DFT results

DFT-HSE06 run on substitutional nitrogen impurity (N_O) in an amorphous oxide of In and Ga in the atomic ratio 1:1 (remark: a learned potential made the glass; not checked against measurements, and a related check on crystals missed; a single hole may be bound too weakly) finished: standard deviation over sites of the Fermi level at which charge states +1 and 0 have equal formation energy = 0.56 eV, standard deviation over sites of the Fermi level at which charge states 0 and -1 have equal formation energy = 0.35 eV, site-to-site spread (1σ) in the (+1/0) defect level position above Ev = 0.59 eV, site-to-site spread (1σ) in the (0/-1) defect level position above Ev = 0.33 eV
DFT-HSE06 run on an O vacancy holding two H in amorphous In-Ga-Zn oxide (In:Ga:Zn = 10:1:1) (remark: a learned potential made the glass; not checked against measurements; the RPA puts such levels lower in energy) finished: standard deviation over sites of the Fermi level at which charge states +2 and 0 have equal formation energy = 0.17 eV, standard deviation among sites of the charge-state transition level (+2/0), after any energetically downhill hop in either charge state = 0.26 eV